Simulation summary

compound & system & theory & remark & formation energy in charge state +1 [eV] & formation energy in charge state -1 [eV] \\
\hline
N on O's site in amorphous InGaZnO4 (cooled at 3 K/ps) & at an O site originally bonded to Zn at 1.98 Å, In at 2.15 Å, In at 2.17 Å, In at 2.19 Å, Fermi level at the conduction band minimum, against ½N2 and ½O2 & HSE06 & a learned potential made the glass; not checked against measurements, and a related check on crystals missed; one site in one model & 6.16 & 4.22 \\